formula  space group  case  functional  density of states within about 0.4 eV of the Fermi level [states/eV per atom]
WSiC2  R3m  Sb substituting for W (site 2 of 4), 25% Sb  PBEsol  0.345
trigonal Hf2TiC2N  P3m1, no. 156  C-site P (next to 3 Hf and 3 Ti), 1/8 substitution  r2SCAN+SOC  0.271